With MACE-MPA-0 (machine-learned potential), we obtain for HgSnCO (R3m) (shear strain of +5.4% between the [11̄00] and [0001] directions) a lowest zone-center optical phonon frequency (negative if imaginary) of 35.16 1/cm.